Calculated properties

With PBEsol ΔSCF on r2SCAN+rVV10 geometries, we obtain for a Si atom (in C4H12N2Si; bonded to 2 N, and to N of the surface) of the adsorbed product of the step N-SiH(NMe2)2* + H → N-Si(NMe2)2* + H2 (earlier: SiH(NMe2)3 binds at N-H and loses NMe2 as HNMe2) on (0001) surface of β-Si3N4 with NH2 and NH coverages of 6.0 and 6.0 nm⁻² (surface coverage 0.67 nm⁻²) (remark: not checked against measurements; the product may have lower forms) a core-level Si 2p3/2 binding-energy shift (relative to Si bonded to H and 3 N in gaseous SiH(NMe2)3) of -1.47 eV.
Calculations on a Si atom (bonded to O and 3 C) of intact adsorbed SiMe3(OH) on clean Mo(110) surface (surface coverage 0.89 nm⁻²) with r2SCAN ΔSCF on r2SCAN+rVV10 geometries (remark: not checked against measurements; the hole is probably overscreened in this small cell) yield a core-level Si 2p3/2 binding-energy shift (relative to Si bonded to O and 3 C in gaseous SiMe3(OH), after adding the adsorbate-free surface's work function) of -0.21 eV and a final-state (screening) part of the Si 2p3/2 shift (relative to Si bonded to O and 3 C in gaseous SiMe3(OH), after adding the adsorbate-free surface's work function) of -1.80 eV.
With HSE06 ΔSCF on r2SCAN+rVV10 geometries, we obtain for a Si atom (in C4H12NSi; bonded to N and 2 C, and to O of the surface) of reacted SiMe3(NMe2) (split into C4H12NSi (on Al and O) and CH3 (on Al)) on clean amorphous Al2O3 (surface coverage 0.90 nm⁻²) (remark: not checked against measurements; one small patch, and a learned potential made the glass; other products may be lower) a core-level Si 2p3/2 binding-energy shift (relative to Si bonded to N and 3 C in gaseous SiMe3(NMe2)) of 1.55 eV.
With HSE06 ΔSCF on r2SCAN+rVV10 geometries, we obtain for a Si atom (bonded to H and 3 Cl) of intact adsorbed SiHCl3 on bare anatase TiO2(101) (coverage 0.86 per nm²) (remark: not checked against measurements; at best metastable, as a reacted form is lower) a core-level Si 2p3/2 binding-energy shift (relative to Si bonded to H and 3 Cl in gaseous SiHCl3) of -0.57 eV.
With RPBE ΔSCF on r2SCAN+rVV10 geometries, we obtain for a Si atom (in C2H6Si; bonded to 2 C, and to 3 Ta of the surface) of reacted SiMe3Cl (split into C2H6Si (on Ta), CH3 (on Ta) and Cl (on Ta)) on bare θ-TaN(0001), ending in Ta (surface coverage 1.12 nm⁻²) (remark: not checked against measurements; the surface is metastable, as it has a lower form; other products may be lower) a core-level Si 2p3/2 binding-energy shift (relative to Si bonded to 3 C and Cl in gaseous SiMe3Cl, after adding the adsorbate-free surface's work function) of -2.47 eV.
With r2SCAN ΔSCF on r2SCAN+rVV10 geometries, we obtain for a Si atom (bonded to 2 F, and to O and Ru of the surface) of intact adsorbed SiF2 on (0001) face of ruthenium with 25% of its hcp hollows filled by oxygen in a 2×2 superstructure (surface coverage 0.99 nm⁻²) (remark: not checked against measurements; a bond of the surface opens) a core-level Si 2p3/2 binding-energy shift (relative to Si bonded to 2 F in gaseous SiF2, after adding the adsorbate-free surface's work function) of -4.06 eV, an initial-state part of the Si 2p3/2 shift (relative to Si bonded to 2 F in gaseous SiF2, after adding the adsorbate-free surface's work function) of -0.17 eV and a final-state (screening) part of the Si 2p3/2 shift (relative to Si bonded to 2 F in gaseous SiF2, after adding the adsorbate-free surface's work function) of -3.89 eV.
Calculations on a Si atom (in C2H6ClSi; bonded to 2 C and Cl, and to O of the surface) of reacted SiMe2Cl2 (split into C2H6ClSi (on Hf and O) and Cl (on Hf)) on clean monoclinic HfO2(-111) surface (surface coverage 0.76 nm⁻²) with r2SCAN ΔSCF on r2SCAN+rVV10 geometries (remark: not checked against measurements; other products may be lower) yield a core-level Si 2p3/2 binding-energy shift (relative to Si bonded to 2 C and 2 Cl in gaseous SiMe2Cl2) of -0.84 eV, an initial-state part of the Si 2p3/2 shift (relative to Si bonded to 2 C and 2 Cl in gaseous SiMe2Cl2) of 0.18 eV and a final-state (screening) part of the Si 2p3/2 shift (relative to Si bonded to 2 C and 2 Cl in gaseous SiMe2Cl2) of -1.02 eV.
Calculations on a Si atom (in Cl5Si2; bonded to 2 Cl and Si, and to O of the surface) of the adsorbed product of the step O-H* + Si2Cl6 → O-Si(SiCl3)Cl2* + HCl (SiCl3 = trichlorosilyl) on AlN(10-10), with one OH on each top Al and one H on each top N (coverage 1.08 per nm²) with r2SCAN ΔSCF on r2SCAN+rVV10 geometries (remark: not checked against measurements; the surface is metastable, as it has a lower form; the product may have lower forms) yield a core-level Si 2p3/2 binding-energy shift (relative to Si bonded to 3 Cl and Si in gaseous Si2Cl6) of -1.74 eV, an initial-state part of the Si 2p3/2 shift (relative to Si bonded to 3 Cl and Si in gaseous Si2Cl6) of -0.92 eV and a final-state (screening) part of the Si 2p3/2 shift (relative to Si bonded to 3 Cl and Si in gaseous Si2Cl6) of -0.82 eV.